HSE06 gives In2Mo2O7(SeO3)2·H2O (space group C2/c) a calculated Eg^dir of 4.53 eV and a calculated fundamental gap including spin–orbit effects of 4.48 eV.
HSE06 predicts that CaMnTeO6 (space group P312) has a calculated Eg^dir of 4.36 eV and a calculated fundamental gap including spin–orbit effects of 4.23 eV.
HSE06 gives PbLuCuS3 (space group Cmcm) a calculated Eg^dir of 2.62 eV, a calculated fundamental gap including spin–orbit effects of 1.96 eV and a calculated direct band gap with SOC of 2.36 eV.
GW (G0W0 from r²SCAN) gives Zn2SnSiP4 (space group I-4) a calculated Eg^dir of 2.27 eV, a QP renormalization factor Z_VBM of 0.77, a QP weight at the CBM of 0.79, a calculated fundamental gap including spin–orbit effects of 2.04 eV and a calculated direct band gap with SOC of 2.25 eV.